| formula | case | functional | remark | Al 2p3/2 BE (vs. E_vac of the adsorbate-free surface, one-point calibration to experiment) [eV] |
|---|---|---|---|---|
| a-Al2O3 with OH coverage of 7.2 nm⁻² | surface Al atom (bonded to 4 O, and to C of the adsorbate; 1.7 Å below the adsorbate-free surface's top heavy atom) beside intact adsorbed 1,3-dimethylimidazol-2-ylidene, coverage 0.90 per nm² | r²SCAN ΔSCF on r²SCAN+rVV10 geometries | one small patch, and a learned potential made the glass; the surface is metastable, as it has a lower form; its calibration, in a metal, may not carry over | 79.58 |